Within r2SCAN+rVV10, tricarbonyl(trimethylenemethane)ruthenium adsorbed on a full inhibitor layer of acetic acid (bound by AcOH + NH2* → C2H3O2* + NH3; 4.3 per nm²), less one molecule per cell, on a-Si3N4 with 4.3 NH2/nm² and 4.3 NH/nm² (cell footprint 1.16 nm²) (remark: one patch of a glass that a learned potential made; the slab has a lower form) is found to have a closest approach of the molecule's H to any inhibitor O atom of 2.40 Å, a z-position of the precursor Ru relative to the top heavy atom of the undisturbed layer of 0.9 Å and a Bader charge of the adsorbate of -0.02 e.
Pt(CH2CHCH2)2* + H* → Pt(CH2CHCH2)* + CH3CHCH2* on the Si-terminated PtSi(011) surface (b < a < c) was studied in r2SCAN+rVV10//rev-vdW-DF2 (remark: this method puts whole depositions too far uphill), where its reaction energy E_rxn, non-interacting separate adsorbates equals -0.05 eV.
wurtzite AlN with Mg on 25% of the cation sites and Sn on 25% of the cation sites (stress-free, one quasi-random Al24Mg12Sn12N48 cell) was studied in r²SCAN (remark: the same calculation in HSE06 missed its lab check), where its computed band gap E_g (counting any defect levels) equals 1.30 eV.
a single Cu adatom on two layers of pseudomorphic Ni on Cu(111) was studied in RPBE (remark: the same calculation in r2SCAN+rVV10 missed its lab check on metal adatoms; the added element's arrangement is assumed), where its E_b of the adatom relative to the free atom (negative = bound) equals -2.551 eV.
The reaction Si-O + NH3 → Si-NH2 + H-O of one molecule with one Si-O bond in glassy SiO2 (single 1.63 Å bond picked for low TS energy, attacked Si 4-fold coordinated by O, leaving O 2-fold coordinated by Si, bond angle at that O 143°) was studied in PBE0-D3(BJ) on r2SCAN+rVV10 geometries (remark: a learned potential made the glass), where its computed gamma-point energy gap of the simulation cell before exposure to the molecule equals 8.24 eV, its computed Γ-point band gap of the supercell in the pre-reaction complex equals 7.61 eV, its computed E_g(Γ) at the transition state equals 7.06 eV and its computed product-state energy gap of the cell at the Gamma point equals 7.34 eV.
the transition state of the gas-phase abstraction Rh(MeCp)(chd) + H → Rh(cyclo[C(CH2)CHCHCHCH])(chd) + H2 (doublet path; chd: 1,3-cyclohexadiene) was studied in ωB97X-D3(BJ), where its absolute value of the imaginary frequency equals 1448 1/cm, its q_Hirshfeld (first reactant fragment) equals 0.03 e and its excess of spin-up over spin-down electrons on the first reactant's atoms equals 0.55.
The reaction Ru(chd)(CO)3 → Ru(chd)(CO)3* (between the inhibitors; Ru(chd)(CO)3 = tricarbonyl(1,3-cyclohexadiene)ruthenium) at a full inhibitor layer of 3-hexyne (bound by hexyne → C6H9* + ½ H2; 3.2 per nm²), less one molecule per cell, on bare Ru(0001) (1.57 nm² cell) was studied in optB88-vdW//r2SCAN+rVV10 (remark: not checked against measurements; other bonds change too; the inhibitors move aside, over an unknown barrier), where its final-state energy with products adsorbed, relative to reactants at infinite separation equals -2.06 eV.
Si on P's site in zinc-blende InP (F-43m) was studied in HSE06 (remark: not checked against measurements), where its zero-phonon line for electron capture in charge state 0 equals 1.11 eV, its relaxation energy E_rel (electron capture, initial charge 0) equals 0.18 eV, its mean energy of the phonons coupled to electron capture by a center of charge 0 equals 29 meV, its Huang–Rhys factor S (lower bound, electron capture, q = 0) equals 6.1, its classical barrier for nonradiative electron capture in the 0 charge state equals 1.25 eV and its luminescence band maximum for radiative capture of an electron by the defect with charge 0 equals 0.94 eV.
Ge on Zr's site in ZrO2 (Pca21) was studied in DD-RSH-CAM (remark: the carriers may be the host's own; a charge may not be stable), where its (+2/0) CTL above the VBM equals 1.65 eV and its (+2/0) CTL below the CBM equals 4.81 eV.
Sn(NMe2)4 adsorbed on fluorinated monoclinic HfO2(-111), with 18.3 F per nm² (coverage 0.76 × 10¹⁴ cm⁻², molecular state) was studied in RPBE-D3//r2SCAN+rVV10 (remark: not checked against measurements; the surface is metastable, as it has a lower form; a bond of the surface opens), where its adsorption energy E_ads (negative = exothermic) equals -2.69 eV.
Within r²SCAN, interstitial Pb in organosilicate glass (SiCOH) with a CH3/Si ratio of 2/3 (total charge +1, sample mean over the set of cells) (remark: not checked against measurements; the glass is a bond-switching model) is found to have an E_m (10 Å, from lowest-energy site) of 0.85 eV.
TiO2 (anatase, 8 f.u. cell, 1 Hf in place of Ti) ((101) epilayer, biaxial strain -2%, SG Cm) was studied in PBEsol (remark: not checked against measurements), where its lowest zone-center optical phonon frequency of the 24-atom cell without LO-TO splitting equals 53 1/cm and its frequency of the highest zone-center optical mode (24 atoms per cell, no LO/TO splitting) equals 860 1/cm.